Simulation summary

Cs2Fe2Zn4As5 (I4/mmm)
functional: r2SCAN meta-GGA
net moment: 0.00 μB per atom

PtCuBe2 (Fm-3m)
functional: r2SCAN meta-GGA
net moment: 0.00 μB per atom